Simulation summary

| Formula | Space group | System | Method | Remark | Result |
|---|---|---|---|---|---|
| Cd7ZnS5Se3 | P3m1 | - | r2SCAN+D4 | - | calculated largest energy gap near the Fermi level 1.165 eV; calculated HOMO-LUMO gap 1.165 eV |
| AlCr₄AgS₈ | F4̄3m, #216 | neutral missing chromium atom, 28-atom cell | HISS | not the ground state; doubtful | calculated largest energy gap near the Fermi level 0.797 eV; calculated HOMO-LUMO gap 0.797 eV; M_tot per cell 18 μ_B; max. atomic spin moment ms 2.999 μ_B |
| SnGe₂SiSe₈ | P2, #3 | indium on the germanium site (site 2 of 2), 1 in 8 | hybrid DFT (HSE06) | doubtful: the k-mesh, or the interpolation on it, may be too coarse | calculated largest energy gap near the Fermi level 2.211 eV |
| Cr₃NaO₈ | C2/m, #12 | - | r2SCAN+rVV10 | - | calculated largest energy gap near the Fermi level 1.157 eV; calculated HOMO-LUMO gap 1.157 eV |